Formula; Space group; System; Functional; Result
CaLaAu2As2; P-3m1; -; DFT-PBEsol; lowest optical phonon frequency at Γ (imaginary shown as negative) 50.37 1/cm
K2TlTaSe4; I-42m; ε_biax = -2.4% in the (001) plane; DFT-r2SCAN; "lowest optical phonon frequency at Γ (imaginary shown as negative) 39.60 1/cm; ε_∞ (isotropic average) 5.152; mean long-wavelength refractive index 2.270; birefringence (n_e − n_o) 0.349"
CdSe; Fm-3m; (001)-plane biaxial strain: +2%, cell clamped out of plane; optB86b-vdW; lowest optical phonon frequency at Γ (imaginary shown as negative) 67.49 1/cm
Al2B3P4Sb; R3m; -; DFT-PBEsol; lowest optical phonon frequency at Γ (imaginary shown as negative) 72.74 1/cm
RbBiS2; R3m; -; DFT-PBEsol; "lowest optical phonon frequency at Γ (imaginary shown as negative) 53.51 1/cm; directionally averaged lattice thermal conductivity κ_L at 300 K 1.851 W/(m·K); phonon thermal conductivity perpendicular to the c-axis at 300 K 2.167 W/(m·K); lattice contribution to the c-axis thermal conductivity at 300 K 1.219 W/(m·K); κ_l,avg (300 K, no isotope scattering) 1.855 W/(m·K)"
Sc2YAlN4; P4mm; -; DFT-HSE06; lowest optical phonon frequency at Γ (imaginary shown as negative) -215.8 1/cm
CsRhTe2; R-3m; -; DFT-PBEsol; lowest optical phonon frequency at Γ (imaginary shown as negative) 53.91 1/cm
LuScB2O6; R-3; uniaxial strain ∥ [0001]: +1%; DFT-r2SCAN; lowest optical phonon frequency at Γ (imaginary shown as negative) 128.9 1/cm
Cu2Co2PtNi; P4/mmm; ε_biax = +1% in the (001) plane; DFT-r2SCAN; lowest optical phonon frequency at Γ (imaginary shown as negative) 79.53 1/cm
WNi3Ga2; P4/mmm; -; DFT-r2SCAN; lowest optical phonon frequency at Γ (imaginary shown as negative) 96.05 1/cm
Sb2Te2O7; C2/m; -; DFT-PBEsol; "lowest optical phonon frequency at Γ (imaginary shown as negative) -42.24 1/cm; ε_∞ (isotropic average) 5.452; mean long-wavelength refractive index 2.335"
HgTe; F-43m; +2% uniaxial strain along [111]; DFT-r2SCAN; lowest optical phonon frequency at Γ (imaginary shown as negative) 96.71 1/cm